Simulation summary

the EI fragmentation of gaseous Mo(OH) to Mo⁺ (Mo(OH) + e⁻ → Mo⁺ + OH + 2e⁻) was studied in r2SCAN-D4//ωB97X-D3(BJ) (remark: not checked against measurements), where its thermochemical threshold energy at 0 K equals 11.01 eV. As on the Ga site in wurtzite GaN (No. 186) (charge +1, spin 1/2, about C3v symmetry, nucleus: N with 4 Ga at 1.93 to 1.95 Å, 3.05 Å from the atom with the most spin, mean of 3 alike) was studied in r2SCAN on HSE06 geometries (remark: this charge is never the stable one; in a test radical the isotropic part was over 25% off the all-electron value), where its isotropic ¹⁴N hyperfine coupling a equals 5.91 MHz and its axial ¹⁴N hyperfine coupling b (A∥ = a + 2b) equals 0.64 MHz. gaseous InMe2(OiPr) (name: isopropoxodimethylindium) was studied in ωB97M-V without VV10//ωB97X-D3(BJ) (remark: not checked against measurements), where its mean static electronic polarizability equals 15.7 Å³. Within ωB97M-V without VV10//ωB97X-D3(BJ), gaseous MoBr(CO)2 (name: bromodicarbonylmolybdenum) (remark: not checked against measurements; a ground state's spin is unsure) is found to have a mean static electronic polarizability of 14.8 Å³. Within r2SCAN ΔSCF on r2SCAN+rVV10 geometries, a C atom (in C6H5CoO; bonded to H, 2 C and Co; one of 5 alike) of the adsorbed product of the step CoCp(CO)2 → Co(C5H5)(CO)* + CO* on pristine rhodium (111) substrate (adsorbate coverage of 1.01 per nm²) (remark: its lab check passed, but had no case like this; the product may have lower forms; a charge-transfer final state, so the main line may lie higher) is found to have a core-level C 1s binding energy (from the Fermi level, calibrated to one measured line) of 284.26 eV. hcp-Ru symmetric tilt GB, GB plane (11-24), tilt axis [1-100] was studied in r2SCAN meta-GGA, where its radius of the largest interstitial hole, to the nearest nucleus equals 2.19 Å. A C atom (bonded to O and 2 C, and to O of the surface) of intact adsorbed acetylacetone (enol) on hydroxylated monoclinic ZrO₂(-111) surface (4.5 bridging OH/nm²) (adsorbate coverage of 0.75 per nm²) was studied in HSE06 ΔSCF on r2SCAN+rVV10 geometries (remark: its lab check passed, but had no case like this; at best metastable, as a reacted form is lower; a bond of the surface opens), where its core-level C 1s binding energy (from the vacuum level of the adsorbate-free surface, calibrated to one measured line) equals 293.06 eV. cyclo[C(C)CCHCHCHCH] adsorbed on Mo(110) precovered with 10.7 O per nm² (slab area 1.12 × 10⁻¹⁴ cm² per cell) was studied in rev-vdW-DF2 (remark: the layer has a lower arrangement that the search missed), where its net Bader charge on the adsorbate equals -1.21 e, its work function change on adsorption equals -0.90 eV and its highest harmonic wavenumber of the adsorbate equals 3126 cm-1. the gas-phase ion-pair formation e⁻ + SiCl2(NMe2) → SiCl(NMe2)⁺ + Cl⁻ + e⁻ was studied in ωB97M-V//ωB97X-D3(BJ) (remark: not checked against measurements), where its thermochemical threshold energy at 0 K equals 7.63 eV. Within LAK on r2SCAN geometries, an O atom (bonded to 3 Ga; 2.83 Å from the defect) at interstitial H (charge -1; as H on metal; nearest metals Ga at 1.5 Å, Ga at 2.7 Å, Ga at 2.9 Å, Ga at 3.1 Å and Ga at 3.4 Å) in amorphous Ga2O3 (remark: such values missed their lab check; a learned potential made the glass; usually not the lowest form at this charge) is found to have a quadrupole coupling C_Q of ¹⁷O of 5.18 MHz. amorphous indium gallium oxide (1:1 In:Ga) with one O replaced by N (at the oxygen site bound to gallium at 1.88 and 1.93 Å and to indium at 2.17 Å before defect formation) was studied in HSE06 (relaxed in HSE06) (remark: a learned potential made the glass; not checked against measurements, and a related check on crystals missed; one site in one model), where its effective correlation energy U equals -0.47 eV. The reaction CoCp2 → C10H9Co* + H* (by C-H scission; CoCp2 = bis(cyclopentadienyl)cobalt) at a full inhibitor layer of aniline (bound by aniline → C6H6N* + ½ H2; 5.4 per nm²) on clean (111) surface of copper (surface cell area 1.48 nm², p = 10 Pa) was studied in transition-state theory on optB88-vdW//r2SCAN+rVV10 (remark: not checked against measurements; a structure isn't fully relaxed; a surface atom is drawn up, over an unknown barrier; from a constrained structure, not a true saddle; the final products' energy is unknown; with estimated vibrations), where its log10 of the net rate per site in s⁻¹, ignoring competing reactions (150 °C) equals -24.4, its log10 of the net rate per site in s⁻¹, ignoring competing reactions (250 °C) equals -20.0 and its log10 of the net rate per site in s⁻¹, ignoring competing reactions (350 °C) equals -17.0. Within LAK on r2SCAN geometries, an O atom (bonded to 2 Ga and 1 Zn; 3.11 Å from the defect) at interstitial H (charge +1; as a hydroxyl; nearest metals Ga at 2.4 Å, In at 2.6 Å, Zn at 3.2 Å, Zn at 3.4 Å and Ga at 3.8 Å) in amorphous InGaZnO4 of low density (5.24 g/cm³) (remark: such values missed their lab check; a learned potential made the glass; the structure isn't a minimum in HSE06; the sign means little, as η is near 1) is found to have a quadrupole coupling C_Q of ¹⁷O of 4.61 MHz. The reaction GeH4 → GeH3* + H* (with the H going to the surface's O, opening one of the surface's Si-O bonds) on dried amorphous SiO2, with strained, exposed Si and 1.4 free OH per nm² (1.45 nm² cell, gas at 10 Pa) was studied in transition-state theory on rev-vdW-DF2//r2SCAN+rVV10 (remark: this method missed its lab check on sticking probabilities; one patch of a glass that a learned potential made; the slab has a lower form), where its Arrhenius activation energy of the reaction from the adsorbed state (250 °C) equals 1.15 eV, its log10 of the rate constant of the reaction from the adsorbed state in s⁻¹ (250 °C) equals 0.9, its log10 of the reverse rate constant in s⁻¹ (250 °C) equals -4.7 and its log10 of the reaction probability per collision (250 °C) equals -11.5. Within DFT (PBEsol), random substitution of silicon by germanium in NiSi (No. 62) (concentration 6% on the silicon sublattice, 3.1 per 100 sites overall) is found to have a root-mean-square displacement of the atoms from their lattice sites of 0.03 Å and a largest principal strain against the perfect crystal at equal volume (in any cell, uncertain by up to 2 points) of 1.0 %. HfO₂:(Gd,Ta) in the polar Pca2₁ phase, on 12.5% and 12.5% of cation sites respectively (fully relaxed, single Hf₂₄Gd₄Ta₄O₆₄ SQS) was studied in HSE06 on r2SCAN+rVV10 geometries (remark: not checked against measurements; 4f levels left out), where its calculated band gap (counting any defect levels) equals 5.2 eV. Within rev-vdW-DF2, an ordered monolayer of the thiol C10H5F17S (R-SH → RS* + H*, R = 1H,1H,2H,2H-perfluorodecyl, H* on a surface anion) on (-111) face of bare monoclinic HfO₂ (1-molecule cell, 2.29 molecules/nm²) (remark: this kind of calculation missed its lab check) is found to have a monolayer thickness (from the uncoated surface's top atom to the molecules', not counting H) of 9.9 Å. Within r2SCAN+rVV10, Sr-deficient perovskite SrTiO₃ with 1 Sr-site vacancy and 2 Sr-site Gd per 4 f.u. (lowest in energy of the configurations tested, no applied stress, space group Pm, referred to pseudocubic axes a ≤ b ≤ c) (remark: this method missed its lab check; the cell is polar, so this may be a frozen ferroelectric's response; omits the quantum motion that keeps real SrTiO3 non-polar) is found to have a soft-mode frequency along a of 156 cm-1, a soft-mode frequency along b of 182 cm-1, a soft-mode frequency along c of 129 cm-1, a soft-mode share of the ionic permittivity along a of 0.15, a soft-mode share of the ionic permittivity along b of 0.14 and a soft-mode share of the ionic permittivity along c of 0.43. Within a mean-field microkinetic model on rev-vdW-DF2 (worse than guessing on published processes), thermal ALD of TiAl on Al-terminated γ-TiAl(110) from TiI4, then Al(CH3)3 (doses: 10 Pa for 2 s then 100 Pa for 10 s, with 5 s purges) (remark: this model missed its lab check; saturation is unsure, as dense layers rebuild the surface; no growth of TiAl, with solid C favoured; that may be false, as this functional puts deposition too far uphill; not yet steady) is found to have a net Al growth per cycle (400 °C) of 0.063 atoms/nm² and a net Ti growth per cycle (400 °C) of 0.00 atoms/nm². Within r2SCAN+SOC + Boltzmann transport, CdPd (No. 123) (remark: the same calculation in r2SCAN missed its lab check) is found to have an electron mean free path at 295 K, as ρλ over the phonon-limited resistivity (along a) of 33.4 nm, an electron mean free path at 295 K, as ρλ over the phonon-limited resistivity (along c) of 37.7 nm, a current-weighted electron mean free path at 295 K (along a) of 36.5 nm and a current-weighted electron mean free path at 295 K (along c) of 39.0 nm. the gas-phase dissociation SiCl2(OSiMe3)⁻ → SiCl(OSiMe3)⁻ + Cl was studied in ωB97M-V//ωB97X-D3(BJ) (remark: not checked against measurements), where its dissociation energy at 0 K equals 4.89 eV. an isolated pair of neutral Al and Sc atoms (lowest electronic state found, relative to the separate atoms) was studied in scalar-relativistic r2SCAN (remark: not checked against measurements), where its interaction energy (1 Å apart) equals 74.30 eV, its interaction energy (1.1 Å apart) equals 48.93 eV, its interaction energy (1.2 Å apart) equals 31.52 eV, its interaction energy (1.3 Å apart) equals 20.48 eV, its interaction energy (1.4 Å apart) equals 13.49 eV and its interaction energy (1.5 Å apart) equals 8.994 eV. the Ge–Y pair (neutral atoms, isolated) (lowest electronic state identified) was studied in scalar-relativistic r2SCAN, where its highest occupied orbital energy (0.7 Å apart) equals -3.45 eV, its highest occupied orbital energy (0.8 Å apart) equals -4.08 eV, its highest occupied orbital energy (0.9 Å apart) equals -3.86 eV, its highest occupied orbital energy (1 Å apart) equals -3.42 eV, its highest occupied orbital energy (1.1 Å apart) equals -3.01 eV and its highest occupied orbital energy (1.2 Å apart) equals -2.66 eV. Within HSE06 on r2SCAN geometries, an In atom (bonded to 6 O at 2.09 to 2.27 Å) in a-In–Ga–Zn–O with cation ratio In:Ga:Zn = 2:1:1 (pristine structure from quench run 7) (remark: such values missed their lab check, which had only other elements; a learned potential made the glass) is found to have a quadrupole coupling C_Q of ¹¹⁵In of -120 MHz. Within ωB97M-V//ωB97X-D3(BJ), gaseous InMe2(NMe2) (name: (dimethylamido)dimethylindium) is found to have a N 2p share of the orbital emptied by vertical ionization of 72 %, a H 1s share of the orbital emptied by vertical ionization of 18 %, a In 5p share of the orbital emptied by vertical ionization of 5 % and a root-mean-square radius of the orbital emptied by vertical ionization of 1.5 Å. Within LC-ωPBE-D3(BJ)/SMD//B3LYP-D4 with no outer waters, [CrO₂(OH)₂](aq) + HF(aq) = [CrO₂F(OH)](aq) + H₂O (remark: not checked against measurements, and ωB97M-V/SMD's mean absolute error on binding constants is 8.1 log units) is found to have a log10 of the equilibrium constant at 25 °C of 2.1. the gas-phase dissociative electron attachment e⁻ + MoCpBr2 → MoBr2 + Cp⁻ was studied in ωB97M-V//ωB97X-D3(BJ) (remark: not checked against measurements), where its thermochemical threshold energy at 0 K equals 2.06 eV. Within DFT (PBEsol), tetragonal (P42/nmc) Hf0.75Zr0.25O2 with Sr on 3.12% of the cation sites and compensating vacancies on 1.56% of the O sites (stress-free, one quasi-random Hf23Zr8SrO63 cell) (remark: the same calculation in r2SCAN+rVV10 missed its lab check; the tetragonal cell is distorted, and is tetragonal only on average; linear only in small fields) is found to have a mean static permittivity (at fixed strain) of 32.4, a lowest principal static permittivity (at fixed strain) of 28.3, a middle principal static permittivity (at fixed strain) of 30.5 and a highest principal static permittivity (at fixed strain) of 38.3. Within DFT (PBEsol), CaPtCd (Pnma) (r2SCAN structure, axes b < a < c) is found to have a product ρλ of resistivity and mean free path (constant mean free path, along a) of 19.2 ×10⁻¹⁶ Ω m², a product ρλ of resistivity and mean free path (constant mean free path, along b) of 16.8 ×10⁻¹⁶ Ω m², a product ρλ of resistivity and mean free path (constant mean free path, along c) of 16.6 ×10⁻¹⁶ Ω m² and a product ρλ of resistivity and mean free path (constant mean free path, from the conductivity's mean over directions) of 17.4 ×10⁻¹⁶ Ω m². F_i in a-In-Ga-Zn-O (In:Ga:Zn = 2:2:1) (site occupied as fluoride at defect charge -1, F sitting 2.19 and 2.21 Å from two In cations and 2.21 Å from one Ga, electron chemical potential at the CBM, ½F₂ reference state) was studied in HSE06 hybrid DFT (remark: a learned potential made the glass; not checked against measurements; one site in one model), where its formation energy (charge -1) equals -3.02 eV. Within transition-state theory on optB88-vdW//r2SCAN+rVV10, the reaction aniline → C6H6N* + H* (by C-H scission, on the surface's metal atoms) on bare TiN(100) (1.16 nm² cell, gas at 10 Pa) (remark: r2SCAN+rVV10 missed its lab check on sticking probabilities; assumes that the H is carried off) is found to have a log10 of the net rate per site in s⁻¹, ignoring competing reactions (150 °C) of -4.1, a log10 of the net rate per site in s⁻¹, ignoring competing reactions (250 °C) of -2.5, a log10 of the net rate per site in s⁻¹, ignoring competing reactions (350 °C) of -2.2 and a log10 of the net rate per site in s⁻¹, ignoring competing reactions (450 °C) of -2.0. Within ωB97M-V//PBE0-D3(BJ), the gas-phase reaction W(NMe2)6 → WH(NMe2)5 + MeN=CH2 (remark: not checked against measurements) is found to have an activation enthalpy at 298 K (one step) of 259.1 kJ/mol, a Gibbs energy of activation at 298 K and 1 bar (one step) of 254 kJ/mol, a Gibbs energy of activation at 500 K and 1 bar (one step) of 251 kJ/mol and a Gibbs energy of activation at 700 K and 1 bar (one step) of 248 kJ/mol.